Tl$_{3}$CuI$_{4}$ [I$\bar{4}$3m] | r2SCAN+rVV10 | volumetric mass density 7.06 g/cm^3 | energy above the lowest-energy combination of other phases 48 meV atom⁻¹ | cohesive energy of the solid 2.68 eV per atom
IrOsO$_{2}$Br$_{4}$ [C2/m] | optB86b-vdW | volumetric mass density 7.29 g/cm^3 | energy above the lowest-energy combination of other phases 111 meV atom⁻¹ | total density of states (TDOS) at E$_{F}$ 0.45 per eV per atom
V2O5 [Pnma] | r2SCAN+rVV10 | volumetric mass density 4.25 g/cm^3 | cohesive energy of the solid 5.92 eV per atom [lab value: V2O5 (Pmmn): density = 3.36 g/cm³ (293 K); V2O5 (orthorhombic, Pmmn): cohesive energy = 3802 kJ/mol (atomization energy at 0 K)]
Ra$_{3}$Au [P$\bar{3}$m1] | r2SCAN meta-GGA | volumetric mass density 6.07 g/cm^3 | energy above the lowest-energy combination of other phases 25 meV atom⁻¹ | cohesive energy of the solid 2.33 eV per atom | total density of states (TDOS) at E$_{F}$ 1.02 per eV per atom
KCrSnSe$_{4}$ [Pm] | r2SCAN+rVV10 | volumetric mass density 4.52 g/cm^3 | energy above the lowest-energy combination of other phases -9 meV atom⁻¹ | cohesive energy of the solid 3.58 eV per atom
Li$_{2}$CuSb [F$\bar{4}$3m] | r2SCAN meta-GGA | volumetric mass density 5.30 g/cm^3 | energy above the lowest-energy combination of other phases 33 meV atom⁻¹ | cohesive energy of the solid 2.87 eV per atom
Ca$_{3}$In$_{2}$Si$_{3}$O$_{12}$ garnet | r2SCAN meta-GGA | volumetric mass density 4.44 g/cm^3 | energy above the lowest-energy combination of other phases -19 meV atom⁻¹ | cohesive energy of the solid 5.90 eV per atom
NaClO$_{2}$ [C2/c] | r2SCAN meta-GGA | volumetric mass density 2.55 g/cm^3 | energy above the lowest-energy combination of other phases 339 meV atom⁻¹ | cohesive energy of the solid 2.74 eV per atom [lab value: density = 2.468 g/cm³]
NbH [Cmme] | r2SCAN meta-GGA | volumetric mass density 7.47 g/cm^3 | energy above the lowest-energy combination of other phases 72 meV atom⁻¹ | cohesive energy of the solid 4.59 eV per atom | total density of states (TDOS) at E$_{F}$ 0.21 per eV per atom [lab value: NbH (phase not stated): density = 7.6 g/cm³]
ScO(OH) [Pmn21] | r2SCAN+rVV10 | volumetric mass density 3.45 g/cm^3 | cohesive energy of the solid 5.91 eV per atom [lab value: ScO(OH) (orthorhombic, Cmcm): density = 3020 kg/m³]
NaAuBr$_{4}$ [I4/mcm] | r2SCAN+rVV10 | volumetric mass density 5.24 g/cm^3 | energy above the lowest-energy combination of other phases 41 meV atom⁻¹ | cohesive energy of the solid 2.51 eV per atom
Rb$_{2}$BeSiO$_{4}$ [C2] | r2SCAN meta-GGA | volumetric mass density 3.49 g/cm^3 | energy above the lowest-energy combination of other phases 57 meV atom⁻¹ | cohesive energy of the solid 5.24 eV per atom
CaC2-type LuC$_{2}$ | r2SCANh | volumetric mass density 8.64 g/cm^3 [lab value: density = 8.73 g/cm³]
GeAs2Te4 [R-3m] | r2SCAN+D4 | volumetric mass density 6.29 g/cm^3 | energy above the lowest-energy combination of other phases 32 meV atom⁻¹ [lab value: density = 6.26 g/cm³ (trigonal, X-ray density)]
TiTaRe2 [Fm-3m] | r2SCAN meta-GGA | volumetric mass density 16.00 g/cm^3 | energy above the lowest-energy combination of other phases -8 meV atom⁻¹ | cohesive energy of the solid 7.44 eV per atom | total density of states (TDOS) at E$_{F}$ 0.49 per eV per atom
NaSbTeO$_{6}$ [Imma] | r2SCAN meta-GGA | volumetric mass density 4.66 g/cm^3 | energy above the lowest-energy combination of other phases 32 meV atom⁻¹ | cohesive energy of the solid 3.98 eV per atom
CrF6 [R-3] | r2SCAN+rVV10 | volumetric mass density 3.27 g/cm^3 | energy above the lowest-energy combination of other phases -77 meV atom⁻¹ | cohesive energy of the solid 3.47 eV per atom
Sr2MgO2F2 [I4/mmm] | r2SCAN meta-GGA | volumetric mass density 4.46 g/cm^3 | energy above the lowest-energy combination of other phases 100 meV atom⁻¹
BaHgAs [P$\bar{6}$m2] | DFT-LDA | volumetric mass density 8.13 g/cm^3 | total density of states (TDOS) at E$_{F}$ 1.14 per eV per atom
Ba(OH)Cl [P6$_{3}$mc] | r2SCAN meta-GGA | volumetric mass density 3.57 g/cm^3 | energy above the lowest-energy combination of other phases 8 meV atom⁻¹ | cohesive energy of the solid 4.46 eV per atom
UBe$_{14}$C$_{8}$ [P$\bar{3}$m1] | r2SCAN meta-GGA | volumetric mass density 4.50 g/cm^3 | energy above the lowest-energy combination of other phases 22 meV atom⁻¹ | cohesive energy of the solid 5.46 eV per atom | total density of states (TDOS) at E$_{F}$ 0.04 per eV per atom
Pt$_{2}$B [P$\bar{3}$m1] | DFT (PBE) | volumetric mass density 16.56 g/cm^3 | energy above the lowest-energy combination of other phases 95 meV atom⁻¹ | cohesive energy of the solid 5.94 eV per atom | total density of states (TDOS) at E$_{F}$ 0.32 per eV per atom
BaRhIrP$_{2}$ [I$\bar{4}$m2] | r2SCAN meta-GGA | volumetric mass density 8.26 g/cm^3 | energy above the lowest-energy combination of other phases 5 meV atom⁻¹ | cohesive energy of the solid 5.32 eV per atom | total density of states (TDOS) at E$_{F}$ 0.49 per eV per atom
Rb$_{2}$TiP$_{2}$ [Ibam] | r2SCAN meta-GGA | volumetric mass density 2.92 g/cm^3 | energy above the lowest-energy combination of other phases -49 meV atom⁻¹ | cohesive energy of the solid 3.41 eV per atom